| Formula | Symmetry | System | Theory | Remark | Result |
|---|---|---|---|---|---|
| gaseous ZrCp(NH2) | - | name: amido(cyclopentadienyl)zirconium | binary-encounter-Bethe (BEB) theory on Hartree-Fock orbitals with an ωB97M-V threshold | not checked against measurements; Hartree-Fock's electronic state may differ from DFT's | peak value of the total electron ionisation cross-section Q_ion 19.1 Å²; peak position of the electron-impact ionization cross section 68 eV |
| AlH3/IrAl(110) with mixed Al/Ir termination | - | - | rev-vdW-DF2 | this method missed its lab check on binding energies; a bond is so stretched that an adsorbate may be little more than its pieces | ΔG_ads (harmonic approximation, 200 °C, 10 Pa) -2.52 eV; ΔG_ads (harmonic approximation, 300 °C, 10 Pa) -2.29 eV; ΔG_ads (harmonic approximation, 400 °C, 10 Pa) -2.06 eV |
| Au on Pd's site in amorphous Pd78Cu6Si16 | - | mean over sites | RPBE on r2SCAN geometries | the same calculation in r2SCAN missed its lab check; a learned potential made the glass; some hops end in hardly any well; sites were chosen for an easy hop of the host's atom | vacancy-hop activation energy relative to Pd self-diffusion (migration barrier difference minus binding energy) -0.16 eV |
| electron-attachment-induced fragmentation of vapor-phase SnClBr into SnCl⁻ and neutral Br | - | - | ωB97M-V//ωB97X-D3(BJ) | not checked against measurements | 0 K thermochemical threshold energy 1.97 eV |
| amorphous InGaZnO4 | - | O atom (bonded to 1 In and 2 Ga; 2.62 Å from the defect) at an O vacancy holding one H (charge -1; as H on metal; the missing O was bonded to 1 In, 1 Ga and 2 Zn; nearest metals Ga at 2.0 Å, In at 2.1 Å, Zn at 2.3 Å, Zn at 2.4 Å and In at 3.6 Å) | HSE06 on r2SCAN geometries | such values missed their lab check; a learned potential made the glass; it may ionize in a larger cell; metals trap two of the electrons, and in HSE06 such forms are almost never as stable as charge +1 | oxygen-17 quadrupolar coupling C_Q 5.42 MHz |
| amorphous phase of In-Ga-Zn-O with 3:1:2 cation stoichiometry | - | O atom (bonded to 3 In and 1 Zn at 1.99 to 2.39 Å), quenched sample no. 6, free of defects | r2SCAN with semicore states | such values missed their lab check; a learned potential made the glass | oxygen-17 quadrupolar coupling C_Q -1.72 MHz |
| Li interstitial in a-MgSiO3 | - | charge state +1, averaged over cells | DD-PBE0 on r2SCAN geometries | not checked against measurements; a learned potential made the glass | overall barrier to travel 10 Å from the most stable position 1.51 eV |
| EtI adsorbed on Mo(110), with half a layer of O in threefold hollows (2×1) | - | molecular adsorption, coverage 0.89 nm⁻² | rev-vdW-DF2 | - | shortest interfacial I-Mo bond, adsorbate I to substrate Mo 2.94 Å |
| H/Si(001)-(2×1) | - | loss peak (mostly the Ge-H stretch of GeH2 bonded to two Si) in the infrared difference spectrum (after less before, reacting groups only, field normal to the surface, 20 cm-1 line width) of the step H* + H* → H2(g) (with one atom from each of two neighbouring top atoms that aren't dimerised (GeH-H and GeH-H); each site atom also has an outer H), supercell cross-section 2.4 nm² | r2SCAN+rVV10 | not checked against measurements; this method's intensities are noisy on Si and Ge, and weak ones by twofold or more; the product may have lower forms | IR int. loss (normalized per cell, height-matched single line) 20 km/mol |
| Σ21 (4-21)[11-2] symmetric tilt grain boundary in fcc Cu | - | - | PBEsol + Landauer transport | the same calculation in r2SCAN missed its lab check | Sharvin-corrected specific resistance 0.104 fΩ m²; R̄ 10.6 %; G/A (Landauer) 1.025 ×10¹⁵ S/m² |
| β-SiC | - | (V_C–N_C) defect complex, most favourable atomic arrangement for each defect charge | HSE | not checked against measurements | (+1/0) defect level above the top of the valence band 1.96 eV; pressure coefficient of the (+1/0) transition level relative to the valence band maximum 15 meV/GPa; shift per unit pressure of the (+1/0) trap depth measured from the conduction band edge, E_C − E_T -17 meV/GPa |
| OH-terminated amorphous SiO2 (4.1 OH nm⁻²) | - | reaction O-[C5H13O2Si]* + Hf(OtBu)4 → O-Hf(OtBu)3* + [C5H13O2Si]OtBu (Hf(OtBu)4 = tetrakis(tert-butoxo)hafnium) at a full inhibitor layer of trimethoxy(propyl)silane (bound by Si(nPr)(OMe)3 + H* → SiC5H13O2* + CH4O; 2.8 per nm²), cell footprint 1.45 nm², gas pressure set to 10 Pa | transition-state theory on HSE06-D3(BJ)//r2SCAN+rVV10 | not checked against measurements; from a constrained structure, not a true saddle; one patch of a glass that a learned potential made; the final products' energy is unknown; the slab has a lower form; with estimated vibrations | lg(r_net / s⁻¹) per site, competing pathways excluded, T = 150 °C -67.4; lg(r_net / s⁻¹) per site, competing pathways excluded, T = 250 °C -56.1; lg(r_net / s⁻¹) per site, competing pathways excluded, T = 350 °C -48.4 |
| RhCl(CO)2* dissociation into RhCl(CO)* and CO* on Rh(111) | - | - | r2SCAN+rVV10//rev-vdW-DF2 | this method puts whole depositions too far uphill; the slab's lower magnetic state isn't used | reaction energy at infinite separation of the adsorbed species -0.37 eV |
| hydroxylated HfO2 (monoclinic) (001), 7.6 bridging OH/nm^2 | - | reaction O-H* + Sn(NMe2)4 → O-Sn(NMe2)3* + HNMe2 (first ligand exchange), periodic surface cell, 1.06 nm² | HSE06-D3(BJ)//r2SCAN+rVV10 | r2SCAN+rVV10 missed its lab check on barriers; a barrierless path may exist; crowded by its periodic images | ΔE‡ (from the adsorbed state) 0.04 eV; energy of the transition state above the separated reactants -2.09 eV; reverse activation barrier measured from the adsorbed final state 0.15 eV |
| elementary step SiCl3F* → SiCl3* + F* on the Si-terminated (011) surface of IrSi (axes b < a < c) | - | - | rev-vdW-DF2 | this method missed its lab check; the path may rise further; only an estimate, as no saddle converged; further bonds break past the saddle | barrier height from the adsorbed reactant to the transition state 0.82 eV; transition-state level on the energy profile, with the gas-phase reactant as zero 0.40 eV |
| TaPd2 | Immm | single-crystalline, specularity parameter p = 0, average over crystal orientations | RPBE + a Boltzmann size-effect model | not checked against measurements; its bulk resistivity comes from a calculation that missed its lab check | 295 K resistivity of a square nanowire, 5 nm × 5 nm cross-section 46.2 micro-ohm cm; 295 K resistivity of a square nanowire, 10 nm × 10 nm cross-section 32.7 micro-ohm cm; 295 K resistivity of a square nanowire, 20 nm × 20 nm cross-section 25.7 micro-ohm cm; 295 K resistivity of a square nanowire, 50 nm × 50 nm cross-section 21.6 micro-ohm cm |
| LaCo2B2 | I4/mmm | r2SCAN-relaxed structure | HSE | - | ρλ along the a axis at constant λ 17.7 ×10⁻¹⁶ Ω m²; c-axis ρ₀λ figure of merit in the constant-mean-free-path approximation 13.0 ×10⁻¹⁶ Ω m²; ρ×λ figure of merit (constant mean free path, from the isotropic average of the conductivity tensor) 15.8 ×10⁻¹⁶ Ω m² |
| gas-phase dissociative electron attachment e⁻ + RuCpCl(CO) → RuCp(CO) + Cl⁻ | - | - | r2SCAN-D4//ωB97X-D3(BJ) | not checked against measurements | 0 K thermochemical threshold energy 0.57 eV |
| gaseous HfCl3(acac) | - | name: (acetylacetonato)trichlorohafnium | ωB97M-V//ωB97X-D3(BJ) | - | C 2p weight in the excess-electron MO of the relaxed anion 66 %; O 2p weight in the excess-electron MO of the relaxed anion 15 %; H 1s weight in the excess-electron MO of the relaxed anion 8 %; Hf 5d weight in the excess-electron MO of the relaxed anion 6 %; RMS radius of the excess-electron orbital in the relaxed anion 2.1 Å |
| appearance of Br⁺ from gaseous CHBr3 under electron impact (co-products: CHBr2 + 2 e⁻) | - | - | ωB97M-V//ωB97X-D3(BJ) | - | 0 K thermochemical threshold energy 14.20 eV |
| amorphous In-Ga-Zn oxide (In:Ga:Zn = 1:3:2) | - | Zn atom (bonded to 4 O; 3.77 Å from the defect) at an O vacancy holding one H (charge -1; as H on metal; the missing O was bonded to 2 In and 1 Ga; nearest metals Ga at 1.8 Å, In at 1.8 Å, In at 2.0 Å, Ga at 3.2 Å and Ga at 3.2 Å) | LAK on r2SCAN geometries | such values missed their lab check; a learned potential made the glass; it may ionize in a larger cell; metals trap two of the electrons, and in HSE06 such forms are almost never as stable as charge +1 | ⁶⁷Zn quadrupole coupling constant (C_Q) 21.5 MHz |
| amorphous In-Ga-Zn oxide (In:Ga:Zn = 4:2:3) | - | O atom (bonded to 2 In, 1 Ga and 1 Zn; 3.21 Å from the defect) at an O vacancy (charge +2; the missing O was bonded to 2 In, 1 Ga and 1 Zn; nearest metals In at 2.0 Å, Zn at 2.3 Å, Ga at 2.3 Å, In at 2.7 Å and In at 3.4 Å) | r²SCAN | not checked against measurements; a learned potential made the glass; the structure isn't a minimum in HSE06; without the cell's charged background, about 0.2 eV higher per unit of positive charge; with the core hole its sign may differ | initial-state chemical shift of the O 1s binding energy from its mean in the defect-free film 0.49 eV; initial-state O 1s core-level shift (CLS) from the same atom's binding energy in the pristine structure 0.24 eV |
| SiOCN glass (H atomic fraction 11%, model stoichiometry Si40O40N18C10H14) | - | one NH3 molecule, at one cell's bottleneck, in a ring of 8 Si, 1 C, 2 N and 5 O atoms, centred 2.03 Å from the nearest atom of the undisturbed glass, closest contact H to H 2.07 Å | rev-vdW-DF2 on r2SCAN+rVV10 geometries | not checked against measurements; the glass is a bond-switching model | gas permeation barrier, taken as the maximum insertion energy along the easiest path through the glass with respect to the free gas 0.27 eV; bottleneck energy of the easiest diffusion path through the glass, relative to the most stable site 0.97 eV |
| bare W(110) | - | reaction [C2H5S]* + HfCl4 → Cl* + [C2H5S]HfCl3 at a full inhibitor layer of diethyl disulfide (bound by Et2S2 → 2 C2H5S*; 2.7 per nm²), 1.48 nm² cell, gas at 10 Pa | transition-state theory on optB88-vdW//r2SCAN+rVV10 | not checked against measurements; with estimated vibrations | Arrhenius activation energy for desorption of the gaseous product at 250 °C 1.19 eV; common logarithm of k_des in s⁻¹ for the volatile product at 250 °C 8.2 |
| clean Si(001) 2×1 | - | reaction NH3(g) → NH2* + H* (dissociative adsorption; NH2 goes to the Si atom and H to the Ge atom) at the two atoms of one dimer (bare Si and bare Ge), periodic surface cell, 2.36 nm² | rev-vdW-DF2//r2SCAN+rVV10 | not checked against measurements | adsorption energy before reaction (negative if bound) -1.50 eV; product energy referenced to the separated reactants -1.63 eV |
| gas-phase reaction TiMe(OMe)3 → Ti(OMe)3 + Me | - | - | a collision-limit estimate on PBE0-D3(BJ) | not checked against measurements | log10 of the upper-bound first-order rate constant (s⁻¹) in the high-pressure limit at 200 °C -5.7; log10 of the upper-bound first-order rate constant (s⁻¹) in the high-pressure limit at 300 °C -1.2; log10 of the upper-bound first-order rate constant (s⁻¹) in the high-pressure limit at 400 °C 1.9 |
| Sc2Ir5SiB2 | P4/mbm | r2SCAN-relaxed structure | GGA-PBEsol | - | G/A (ballistic) across (001) 0.567 ×10¹⁵ S/m²; G/A (ballistic) across (100) 0.171 ×10¹⁵ S/m²; G/A (ballistic) across (110) 0.171 ×10¹⁵ S/m²; G/A (ballistic) across (101) 0.537 ×10¹⁵ S/m²; G/A (ballistic) across (111) 0.512 ×10¹⁵ S/m² |
| hydroxylated ZrO2(-111) in the monoclinic phase, with 4.5 bridging OH/nm² | - | reaction O-H* + MoO2Cl2 → O-MoO2Cl* + HCl at a full inhibitor layer of trimethoxy(propyl)silane (bound by Si(nPr)(OMe)3 + H* → SiC5H13O2* + CH4O; 2.3 per nm²), less one molecule per cell,, simulation cell cross-section 1.33 nm² | rev-vdW-DF2//r2SCAN+rVV10 | not checked against measurements | reaction energy with the products still adsorbed, referenced to the separated reactants -2.04 eV; reaction energy from the separated reactants to the separated products -1.59 eV |
| 5-coordinated surface site of ScF3 (100) | - | reaction Sc(Me2amd)2* + F* → Sc vacancy + ScF(Me2amd)2(g) (Me2amd = N,N'-dimethylacetamidinate) at a top Sc atom (originally bonded to 5 F), 1.62 nm^2 surface supercell | rev-vdW-DF2//r2SCAN+rVV10 | not checked against measurements; a state may be metastable; crowded by its periodic images; the vacancy's form may be peculiar to r2SCAN+rVV10 | desorption energy of the etching product 4.12 eV |
| reaction Ti(CH3CH(CH3)O)(NH)* → Ti(CH3CH(CH3)O)* + NH* on N/Ti-terminated TiN(100) | - | - | optB88-vdW//rev-vdW-DF2 | the same calculation in rev-vdW-DF2 missed its lab check | barrier height from the adsorbed reactant to the transition state 2.78 eV |
| amorphous In-Ga-Zn oxide (In:Ga:Zn = 2:2:1) | - | Ga atom (bonded to 4 O; 3.45 Å from the defect) at interstitial H (charge -1; as a hydroxyl; nearest metals Ga at 2.4 Å, In at 2.6 Å, In at 2.7 Å, In at 3.2 Å and In at 3.2 Å) | r²SCAN | such values missed their lab check; a learned potential made the glass; metals trap two of the electrons, and in HSE06 such forms are almost never as stable as charge +1; includes a lasting rearrangement of the glass | ⁷¹Ga quadrupolar coupling constant C_Q -17.8 MHz; quadrupolar asymmetry 0.64 |
| clean Ru(0001) surface | - | (tert-butylimido)tris(dimethylamido)tantalum adsorbed, simulation cell cross-section 1.01 nm² | r2SCAN+rVV10 | crowded by its periodic images | molecular ΔE_ads (negative for binding) -4.02 eV |